crystal  system  method  remark  result
solid Ga(C14H26N3)(Et)2 (C14H26N3 has SMILES CC(C)(C)NCc1ccc(CNC(C)(C)C)[n-]1)  hypothetical molecular crystal built by substitution into the Al analogue's structure, P21/c, 4 f.u. per primitive cell  PBE0-D4//rev-vdW-DF2  the same calculation in rev-vdW-DF2 missed its lab check on differences between like compounds; the molecule's bonding changes as it leaves the crystal  ΔE_sub (static, no vibrations) 132.3 kJ/mol; molar enthalpy of sublimation at T = 298 K, taken as the electronic sublimation energy minus 2RT 127.4 kJ/mol; D4 vdW part of the vibrationless sublimation energy 134.0 kJ/mol
amorphous SiO2 with 4.1 OH per nm²  reaction Mo(CO)6 → Mo(CO)5* + CO at a full inhibitor layer of trimethoxy(phenyl)silane (bound by SiPh(OMe)3 + H* → SiC8H11O2* + CH4O; 2.1 per nm²), 1.45 nm² cell, gas at 10 Pa  transition-state theory on r²SCAN+rVV10  not checked against measurements; from a constrained structure, not a true saddle; one patch of a glass that a learned potential made; the slab has a lower form; with estimated vibrations  lg(r_net / s⁻¹) per site, competing pathways excluded, T = 150 °C -15.0; lg(r_net / s⁻¹) per site, competing pathways excluded, T = 250 °C -12.2; lg(r_net / s⁻¹) per site, competing pathways excluded, T = 350 °C -10.3